crystal	symmetry	case	method	remark	result
tetragonal dizirconium silicide	I4/mcm, #140	crystal structure from r2SCAN	r²SCAN with spin–orbit coupling + Boltzmann transport with a constant mean free path	the same calculation in r2SCAN missed its lab check; a component's sign depends on the scattering that is assumed; so anisotropic that a polycrystal's value can lie far from the mean	ordinary Hall coefficient R0 at 295 K in a weak field parallel to a (negative for electron-like carriers) -0.158 ×10⁻¹⁰ m³/C; ordinary weak-field Hall coefficient at 295 K with the field along the c axis (negative for electron-like carriers) 8.94 ×10⁻¹⁰ m³/C; ordinary RH at 295 K (low-field limit, directional average, negative if electron-like) 2.87 ×10⁻¹⁰ m³/C
supported Ag_5 cluster on bare GaN(101̄0)	-	most stable isomer lying flat on the surface	r²SCAN+rVV10	-	closest Ag···Ag contact within the cluster 2.68 Å; closest contact with a surface N atom 2.24 Å; net atomic charge summed over the cluster, Bader method 0.40 e; ms of the cluster (Hirshfeld, net) 0.4 μB; adhesion energy of the cluster to the support, without cluster relaxation energy (positive = attractive) 5.38 eV
α-quartz SiO₂(0001) with a silanol number of 9.7 OH/nm² (all geminal)	-	etch step (*O)Si(OH)3 + H2O(g) + H2O(g) → *OH + H2O(g) + Si(OH)4(g) (H2O breaking the last Si-O back bond, with a second H2O as the proton's relay; once the site has reacted with 1 H2O), cell area 1.44 nm²	r²SCAN+rVV10	not checked against measurements	E_coads (both molecules before reaction, negative when bound) -1.23 eV; overall reaction energy (isolated reactants to isolated products) 1.26 eV; ΔEr for the most favorable site identified (isolated reactants → isolated products) 0.90 eV; E(adsorbed products) − E(separated reactants) -1.06 eV
gaseous HfF2Cl2	-	name: dichlorodifluorohafnium	ωB97M-V//ωB97X-D3(BJ)	-	Cl 3p weight in the hole orbital created by vertical ionization 97 %; hole-orbital RMS radius (vertical ionisation) 2.2 Å
reaction CH₃C(O)OOH + SiHF₂(GeH₃) → CH₃COOH + SiHF₂(OGeH₃) in aqueous solution	-	undissociated species, c = 1 mol/L, pure H2O as implicit solvent only	DLPNO-CCSD(T)/CBS//B3LYP-D4 plus ωB97M-V/SMD solvation	checked against only a few measurements	ΔG of reaction (25 °C) -488.7 kJ mol⁻¹
initially bare (101̄0)-oriented AlN after a surface uptake of 9.7 × 10¹⁴ HCl/cm²	-	removal of one surface atom as AlCl3(g), 0.93 nm² supercell	r²SCAN+rVV10	not checked against measurements; a rebuilt layer, which a real surface needn't reach; an upper bound	removal energy at the easiest site found, with any ligands taken from the surface 1.17 eV
Ru substituting for Al at the Σ5 (310)[001] symmetric tilt grain boundary in L12 Al3Sc	-	substituting for Al 2.5 Å from the boundary plane, one solute atom per 1.06 nm²	r2SCAN meta-GGA	not checked against measurements	energy of the segregated solute minus that of the solute on a substitutional site in bulk Al₃Sc -1.09 eV
hexagonal palladium silicide	P6̄2m, #189	randomly distributed Si_Pd substitutional defects, Pd-site fraction 18%, overall site fraction 12.2/100	r²SCAN on PBEsol geometries	the lattice partly rebuilt itself on relaxing; a cell changed shape, which a film might not allow	approximate Si share of the projected DOS at the Fermi level 24 %; approximate Pd share of the projected DOS at the Fermi level 76 %
elementary step *RhF → *Rh + *F on Rh(111)	-	-	rev-vdW-DF2	this method puts whole depositions too far uphill	reaction energy with each species adsorbed separately 0.64 eV
Si–O bond cleavage in SiH₂(OH)–OSiH₃ (hydrogen silsesquioxane cluster model) by HF with H₃O⁺ in aqueous solution	-	explicit solvation by 3 extra waters, 1 molar etchant in preassociated form, associative channel	r²SCAN-D4/SMD//B3LYP-D4	this method missed its lab check	ΔG of the reactant complex vs. separated reactants (25 °C) 29.8 kJ mol⁻¹; ΔG‡(TS1) relative to separated reactants (Si–F formation + 3 H transfers, 25 °C) 56.8 kJ mol⁻¹; Gibbs free energy of the first intermediate (adduct) relative to the separated reactants at 25 °C 22.9 kJ mol⁻¹; ΔG(separated reactants → adduct Int2) at 25 °C 45.4 kJ mol⁻¹; relative Gibbs energy of intermediate 3 (adduct, 25 °C, separated reactants = 0) 33.0 kJ mol⁻¹; ΔG(separated reactants → product complex) at 25 °C 17.9 kJ mol⁻¹
layered hexagonal (held flat) Al0.67Sc0.33N with La on 2.08% of the cation sites	-	stress-free, one quasi-random Al31Sc16LaN48 cell	r²SCAN+rVV10	-	crystal volume per cation-sublattice site 22.24 Å^3; unit-cell c/a ratio 1.249
two-atom system of uncharged Nb and Au in free space	-	lowest state found, referenced to the free atoms	scalar-relativistic r²SCAN	not checked against measurements	interaction energy at a separation of 1.4 Å 40.13 eV; interaction energy at a separation of 1.5 Å 25.12 eV; interaction energy at a separation of 1.6 Å 15.35 eV; interaction energy at a separation of 1.8 Å 4.612 eV; interaction energy at a separation of 2 Å -0.104 eV; interaction energy at a separation of 2.2 Å -2.066 eV
gas-phase negative ion formation via e⁻ + TaCl₃Br → TaCl₂Br + Cl⁻	-	-	B2GP-PLYP-D3(BJ)//ωB97X-D3(BJ)	not checked against measurements; a ground state's spin is unsure	minimum energy thermochemically required for the reaction at 0 K 1.02 eV
alpha-aluminum oxide	-	rhodium in an interstitial position (Rhᵢ), M_tot = 0 μ_B at q = +3, M_tot = 1 μ_B at q = +2, metastable state at q = +3	DD-r²SCAN	such values missed their lab check	full width at half maximum of the emission band at 0 K for electron capture at charge +3 0.85 eV; full width at half maximum of the emission band at 0 K for hole capture at charge +2 0.84 eV
a free-standing (001) film of 5 cation layers cut from anatase (I41/amd) TiO2	-	bare	HSE06 on r²SCAN+rVV10 geometries	not checked against measurements	surface energy σ (mean of both faces) 1.1 J m-2; abs. face-to-face vacuum-level offset 0.00 eV
CH₂CHCH* → CH₂CHC* + H* on Ru(0001)	-	-	rev-vdW-DF2	-	r(C···H) of the scissile bond in the transition structure 1.57 Å; magnitude of the TS imaginary frequency with the slab atoms held fixed 793 cm^-1; net Bader charge on the adsorbate in the activated complex -0.62 e; ZPE correction to Ea,fwd -0.09 eV